First-principles data

CaOsF6 [R-3m, rhombohedral] was studied in SevenNet-0 (machine-learned potential) (remark: without LO-TO splitting), where its top zone-centre optical mode equals 577 cm^-1.

Within PET-MAD-S 1.6+D3(BJ) (machine-learned potential), HgZnSSe [R3m, rhombohedral] (+1.5% biaxial strain in the (0001) plane) (remark: without LO-TO splitting) is found to have a top zone-centre optical mode of 271 cm^-1.

Within DFT-HSE06, Cs4IrS4 [C2/m, monoclinic] (+3% uniaxial strain along [100]) (remark: not the ground state) is found to have a largest local magnetic moment (spin contribution) of 1.471 Bohr magnetons, a strain energy per atom of 1.529 meV per atom and a uniaxial stress σ (positive in tension) of 0.442 GPa.

Ti2Sn3S5Se5 [Cm, monoclinic] was studied in r²SCAN+D3(BJ), where its unit-cell edge length a equals 31.74 Å, its lattice constant b equals 3.644 Å, its lattice parameter c equals 6.031 Å, its theoretical density equals 4.795 g/cm^3, its average nearest-neighbour interatomic distance equals 2.527 Å and its β (conventional cell) equals 90.42 °.

Within AM05, RhCu5 [Amm2, orthorhombic] (remark: doubtful: it includes the strain energy of another functional's geometry) is found to have a formation energy per atom of 0.05 eV/atom.

Within DFT-PBEsol, Ti2Zr2O [P4/mmm, tetragonal] (+0.8% biaxial strain in the (110) plane) is found to have a spectral reflectance at 589 nm of 61.54 %, a refractive index at 589 nm of 3.134, a k at 589 nm of 3.937, a refractive index at 193 nm of 1.062 and a k at 193 nm of 1.869.

Within DFT-r2SCAN, Sc4GeSe3 [Cmmm, orthorhombic] is found to have a formation energy per atom of -1.68 eV/atom.

Within DFT-r2SCAN, AuMnO2 [R-3m, rhombohedral] is found to have a V/N of 12.5 Å^3/atom.

Within DFT-PBEsol, Pb4SnSeTe4 [I4/mmm, tetragonal] is found to have a formation energy per atom of -0.36 eV/atom.

Within DFT-HSE06, BaAg2AlSe4 [I-42m, tetragonal] (remark: without LO-TO splitting) is found to have a top zone-centre optical mode of 352 cm^-1.

Within BEEF-vdW, copper zinc tin sulfide [I-42m, tetragonal] (+2.25% uniaxial strain along [110], other dimensions held) is found to have a strain energy per atom of 3.283 meV per atom and a uniaxial stress σ (positive in tension) of 2.347 GPa.

Within AM05, TaPt2Al5 [I4/mmm, tetragonal] is found to have an electronic DOS in a window of about ±0.2 eV centered on the Fermi energy of 0.308 states/eV per atom.

Within DFT-PBEsol, MgCd7S5Se3 [P3m1, trigonal] is found to have a harmonic mean of the directional hole effective masses of 0.316 m_0.

WMo2Te6 [C2/m, monoclinic] was studied in DFT-r2SCAN (remark: doubtful: the average over energy may be far from the value at the Fermi level itself, and can even change the other way), where its electronic DOS in a window of about ±0.2 eV centered on the Fermi energy equals 0.551 states/eV per atom.

MnFe3Ga4 [P4/mmm] was studied in DFT-r2SCAN (remark: doubtful: it includes the strain energy of another functional's geometry), where its formation energy per atom equals 0.11 eV/atom.

Within SCAN, Ta4Mo2C3 [P3m1, trigonal] is found to have an electronic DOS in a window of about ±0.2 eV centered on the Fermi energy of 0.341 states/eV per atom.

ordered Sr0.5Ca0.5Se2 [P4/nbm, tetragonal] was studied in HSE12s, where its calculated band gap E_g equals 1.44 eV.

Within PET-OMAD-S (machine-learned potential), InAl5As4Bi2 [P3m1, trigonal] is found to have a lowest zone-centre optic mode frequency (negative when imaginary) of 20.59 cm^-1.

Within DFT-HSE06, Hf3Ti3GeSi2 [P-62m, hexagonal] is found to have a formation energy per atom of -0.79 eV/atom.

strontium monoaluminate [P2_1, monoclinic] was studied in revM11, where its strong-absorption edge at α = 10 × 10⁴ cm⁻¹ equals 12.37 eV, its spectral reflectance at 589 nm equals 3.542 %, its refractive index at 589 nm equals 1.464, its k at 589 nm equals 0.000, its refractive index at 193 nm equals 1.511 and its k at 193 nm equals 0.000. In experiments on it, the refractive index is 1.649 (at 589 nm, least principal value).

Within DFT-HSE06, RhNiSi3Ge [P2_1/m, monoclinic] (remark: doubtful: the average over energy may be far from the value at the Fermi level itself, and can even change the other way) is found to have an electronic DOS in a window of about ±0.4 eV centered on the Fermi energy of 0.173 states/eV per atom.

Within AM05, PtCoO2 [R-3m] (-1.5% uniaxial strain along [0001]) is found to have a V/N of 10.0 Å^3/atom.

Ta2Nb2Ru5Co [P-1] was studied in PET-OMat-S (machine-learned potential), where its v_t (polycrystal) equals 2.809 km/s and its θ_D^el equals 377.4 K.

Ge2ZnO3 [P2_1/m, monoclinic] was studied in DFT (LDA) (remark: doubtful: it includes the strain energy of another functional's geometry), where its formation energy per atom equals -1.30 eV/atom.